First-principles data

The (110) surface of HfIrCoIn in F-43m (4.5 Å film) was studied in LDA, where its magnetic moment per atom equals 0.00 μB per atom. Pt-site Cu (next to 4 Pd and 8 Pt) in PdPt6Mo in No. 123 (site fraction 1/24) was studied in PET-MAD-S 1.6 (machine-learned potential), where its substitution energy E_sub equals 0.05 eV. A (001) film of ZrTaSi (about 7 Å thick (on the ordered crystal's own axes), with Nb for the outermost Zr) was studied in HSE03+SOC, where its WF equals 3.77 eV. The (110) surface of CoNiCuAl in F-43m (6.0 Å film) was studied in r2SCAN, where its DOS near EF (about ±0.2 eV) equals 0.485 states/eV per atom, its spin polarization near the Fermi level equals -15.78 % and its largest atomic spin magnetic moment equals 1.584 Bohr magnetons. Within r²SCAN+D3(BJ)+SOC, the (11-20) face of Ca2BaBr6 in No. 162 (film 7.4 angstroms in thickness) is found to have a CBM depth below vacuum of 2.03 eV. Within PBEsol, the (010) face of Y3CeS6 in No. 11 (film 5.9 angstroms in thickness) is found to have a ⟨dNN⟩ of 2.617 Å, a slab thickness between the outermost nuclei of 6.293 Å and a shortest interatomic distance of 2.506 Å. Within HSE06, Sc substituting for Hf in La2Hf3O9 in I23 (1 in 6) (remark: doubtful: it includes the strain energy of another functional's geometry) is found to have a substitution energy E_sub of 3.37 eV. Within HSE06, the (11-20) face of ordered Cd0.8Zn0.2S0.8Te0.2 in No. 160 (film 6.2 angstroms in thickness) is found to have an IP of 6.15 eV. SbAs3N4O4 in No. 1 was studied in LDA (remark: doubtful: it includes the strain energy of another functional's geometry), where its formation energy per atom equals -0.28 eV per atom. A neutral Ga-on-Te antisite defect in GaY4TeSe2 in No. 10 (relative to the pure elements, supercell of 32 atoms) was studied in vdW-DF3-opt2 (remark: doubtful: it includes the strain energy of another functional's geometry), where its ΔEf equals 1.76 eV. A neutral Zn vacancy (next to 2 Se and 2 Te) in ordered Hg0.6Zn0.4Se0.4Te0.6 in No. 8 (relative to the pure elements, supercell of 30 atoms) was studied in r²SCAN+rVV10+SOC (remark: doubtful: it includes the strain energy of another functional's geometry), where its ΔEf equals 1.97 eV. Pt2YMgSi2 in No. 164 was studied in r²SCAN+SOC, where its calculated band gap equals 0.00 eV. Within HSE06, the (001) face of RhCa3Sr in No. 2 (film 21.1 angstroms in thickness) is found to have a calculated band gap of 0.00 eV. Within WC, ordered Ba0.5Sr0.5 in No. 164 (remark: doubtful: it includes the strain energy of another functional's geometry) is found to have a formation energy per atom of 0.03 eV per atom. Within r2SCAN, a neutral La-on-Rh antisite in La4Rh3 in I-43d (28-atom cell, La-rich) is found to have a ΔEf of 1.29 eV. Within r2SCAN, a neutral P vacancy (site 2 of 4) in Al3In3P4As2 in No. 156 (relative to the pure elements, supercell of 36 atoms) is found to have a ΔEf of 4.01 eV. Within r²SCAN+D4, the (110) face of Al2SiS in No. 122 (film 11.7 angstroms in thickness) is found to have an IP of 5.31 eV. Within BEEF-vdW, the (100) surface of La3Cu in Imm2 (9.0 Å film) is found to have a DOS near EF (about ±0.2 eV) of 1.416 states/eV per atom. Within PBEsol, the (001) face of InBa4O in No. 88 (film 18.0 angstroms in thickness) is found to have a surface energy γ of 0.37 J m⁻². Within r2SCAN, the (110) face of ZnCu2GeS2Se2 in No. 31 (film 10.0 angstroms in thickness) is found to have a CBM depth below vacuum of 3.76 eV. CuZrGeAs in No. 129 was studied in r2SCAN, where its DOS near EF (about ±0.4 eV) equals 0.174 states/eV per atom. An isolated sheet of ordered WSe0.5Te1.5 in No. 6 (4L) was studied in rVV10 (remark: doubtful), where its WF equals 4.48 eV. MoV8 in No. 139 was studied in PET-MAD-S 1.6 (machine-learned potential), where its bulk modulus equals 140 GPa. Within OFR2, P-site C (next to 3 Al and 1 In) in AlIn5P2As4 in No. 156 (site fraction 1/8) (remark: doubtful: it includes the strain energy of another functional's geometry) is found to have a substitution energy E_sub of 3.28 eV.